Computed values

Q: What does r2SCAN give for Tl2EuP4O12 (I-4)?
A: The mean Bader effective charge Q<sub>B</sub> of Tl is 0.84 e, the mean Bader effective charge Q<sub>B</sub> of Eu is 1.74 e, the mean Bader effective charge Q<sub>B</sub> of P is 3.85 e and the mean Bader effective charge Q<sub>B</sub> of O is -1.57 e.

Q: What does r2SCAN give for orthorhombic AlCu<sub>2</sub>Ni<sub>5</sub> (#55)?
A: The mean Bader effective charge Q<sub>B</sub> of Ni is -0.33 e, the mean Bader effective charge Q<sub>B</sub> of Cu is -0.18 e and the mean Bader effective charge Q<sub>B</sub> of Al is 2.00 e.

Task: estimate the r2SCAN result for Sc5Te2 (Cmcm).
Answer: mean Bader effective charge Q<sub>B</sub> of Sc 0.83 e and mean Bader effective charge Q<sub>B</sub> of Te -1.95 e

Task: estimate the r2SCAN result for hexagonal PtCa<sub>2</sub> (#189).
Answer: mean Bader effective charge Q<sub>B</sub> of Ca 1.27 e and mean Bader effective charge Q<sub>B</sub> of Pt -2.53 e

Task: estimate the r2SCAN result for orthorhombic ZrSc<sub>8</sub> (#42).
Answer: mean Bader effective charge Q<sub>B</sub> of Sc 0.40 e and mean Bader effective charge Q<sub>B</sub> of Zr -2.91 e

Task: estimate the r²SCAN+rVV10 result for C12H9ClFNO3 (P-1).
Answer: mean Bader effective charge Q<sub>B</sub> of C 0.38 e, mean Bader effective charge Q<sub>B</sub> of H 0.15 e, mean Bader effective charge Q<sub>B</sub> of O -1.23 e, mean Bader effective charge Q<sub>B</sub> of N -1.32 e, mean Bader effective charge Q<sub>B</sub> of Cl -0.17 e and mean Bader effective charge Q<sub>B</sub> of F -0.68 e

Task: estimate the r2SCAN result for monoclinic Al<sub>4</sub>GaAg (#13).
Answer: mean Bader effective charge Q<sub>B</sub> of Ag -1.04 e, mean Bader effective charge Q<sub>B</sub> of Ga -0.78 e and mean Bader effective charge Q<sub>B</sub> of Al 0.45 e

Task: estimate the r2SCAN result for tetragonal Pt<sub>5</sub>Fe<sub>4</sub>V (#123).
Answer: mean Bader effective charge Q<sub>B</sub> of V 1.17 e, mean Bader effective charge Q<sub>B</sub> of Fe 0.75 e and mean Bader effective charge Q<sub>B</sub> of Pt -0.84 e

Task: estimate the r²SCAN+rVV10 result for Ba2LaAlTe5 (Cmc21).
Answer: mean Bader effective charge Q<sub>B</sub> of Ba 1.42 e, mean Bader effective charge Q<sub>B</sub> of La 1.73 e, mean Bader effective charge Q<sub>B</sub> of Al 1.91 e and mean Bader effective charge Q<sub>B</sub> of Te -1.30 e

Task: estimate the r2SCAN result for intermetallic Y2MnIr3 (P6_3/mmc).
Answer: mean Bader effective charge Q<sub>B</sub> of Y 1.66 e, mean Bader effective charge Q<sub>B</sub> of Mn 0.57 e and mean Bader effective charge Q<sub>B</sub> of Ir -1.30 e

Task: estimate the r2SCAN result for monoclinic In<sub>3</sub>V<sub>2</sub>Zr<sub>4</sub>C<sub>3</sub> (#15).
Answer: mean Bader effective charge Q<sub>B</sub> of Zr 1.58 e, mean Bader effective charge Q<sub>B</sub> of V 1.15 e, mean Bader effective charge Q<sub>B</sub> of In -0.80 e and mean Bader effective charge Q<sub>B</sub> of C -2.08 e

Q: What does r²SCAN+rVV10 give for tetragonal Rb<sub>2</sub>TeBr<sub>6</sub> (#87)?
A: The mean Bader effective charge Q<sub>B</sub> of Rb is 0.87 e, the mean Bader effective charge Q<sub>B</sub> of Te is 1.42 e and the mean Bader effective charge Q<sub>B</sub> of Br is -0.53 e.

Q: What does r2SCAN give for LaNiAgGa2 (P4/nmm)?
A: The mean Bader effective charge Q<sub>B</sub> of La is 1.52 e, the mean Bader effective charge Q<sub>B</sub> of Ni is -0.74 e, the mean Bader effective charge Q<sub>B</sub> of Ag is -0.46 e and the mean Bader effective charge Q<sub>B</sub> of Ga is -0.16 e.

Q: What does r2SCAN give for Hf2TaRu5B2 (P4/mbm)?
A: The mean Bader effective charge Q<sub>B</sub> of Hf is 1.75 e, the mean Bader effective charge Q<sub>B</sub> of Ta is 1.27 e, the mean Bader effective charge Q<sub>B</sub> of Ru is -0.82 e and the mean Bader effective charge Q<sub>B</sub> of B is -0.35 e.

Q: What does r²SCAN+rVV10 give for monoclinic Ti<sub>2</sub>TeS<sub>6</sub> (#12)?
A: The mean Bader effective charge Q<sub>B</sub> of Ti is 1.86 e, the mean Bader effective charge Q<sub>B</sub> of Te is 1.33 e and the mean Bader effective charge Q<sub>B</sub> of S is -0.84 e.

Task: estimate the r²SCAN+U result for monoclinic NbCrCa<sub>2</sub>O<sub>6</sub> (#14).
Answer: mean Bader effective charge Q<sub>B</sub> of Ca 1.60 e, mean Bader effective charge Q<sub>B</sub> of Cr 1.90 e, mean Bader effective charge Q<sub>B</sub> of Nb 2.83 e and mean Bader effective charge Q<sub>B</sub> of O -1.32 e